DFT results

monoclinic HfVO4 (P2/c, No. 13)
functional: derived from the RPA on the spins' coupling (on r²SCAN+U's orbitals)
remark: too small to rank the orders
ΔE_RPA = E(FM) − E(lowest antiparallel order): 0.6 meV per magnetic atom

trigonal NaMnCrF6 (P321, No. 150)
functional: derived from the RPA on the spins' coupling (on r²SCAN+U's orbitals)
remark: too small to rank the orders
ΔE_RPA = E(FM) − E(lowest antiparallel order): 2 meV per magnetic atom

triclinic Fe2P2O7 (P-1, No. 2)
functional: derived from the RPA on the spins' coupling (on r²SCAN+U's orbitals)
remark: too small to rank the orders
ΔE_RPA = E(FM) − E(lowest antiparallel order): 1 meV per magnetic atom

beta-Cu(H2PO2)2
functional: derived from the RPA on the spins' coupling (on r²SCAN+U's orbitals)
remark: too small to rank the orders
ΔE_RPA = E(FM) − E(lowest antiparallel order): -0.2 meV per magnetic atom

cubic K3MoF6 (Fm-3m, No. 225)
functional: derived from the RPA on the spins' coupling (on r²SCAN+U's orbitals)
remark: too small to rank the orders
ΔE_RPA = E(FM) − E(lowest antiparallel order): 0.2 meV per magnetic atom

monoclinic MgCo4(TeO3)4Br2 (C2/c, No. 15)
functional: derived from the RPA on the spins' coupling (on r²SCAN+U's orbitals)
remark: too small to rank the orders
ΔE_RPA = E(FM) − E(lowest antiparallel order): 4.2 meV per magnetic atom

HfV2O6 (C2/m)
functional: derived from the RPA on the spins' coupling (on r²SCAN+U's orbitals)
remark: too small to rank the orders
ΔE_RPA = E(FM) − E(lowest antiparallel order): 0.6 meV per magnetic atom

monoclinic ZnCrO(PO4) (C2/c, No. 15)
functional: derived from the RPA on the spins' coupling (on r²SCAN+U's orbitals)
ΔE_RPA = E(FM) − E(lowest antiparallel order): 19 meV per magnetic atom